Calculated properties

[HSE06 hybrid DFT] La3Mn2Sb3O14(10-14) surface (space group R-3m), terminated by a half-occupied layer of O, with La2Sb2O6 beneath, from the bulk band edges: ionization potential = 6.2 eV
[r2SCAN meta-GGA] SrCa19 (space group P4/mmm), (001) surface, ending in 2 Ca over 2 Ca, 2 Ca, 2 Ca, 2 Ca, 2 Ca, 2 Ca, 2 Ca and 2 Ca: work function = 2.8 eV
[r2SCAN meta-GGA] ErSi2 (space group P6/mmm), (0001) surface, ending in half a plane of Si over Er: outer atoms move out from slab middle (Si) = -0.15 Å
[r2SCAN meta-GGA] Ti3NiIr2GaAl2(010) surface (space group Amm2), terminated by a half-occupied layer of Al, with TiNiGa beneath: work function = 4.3 eV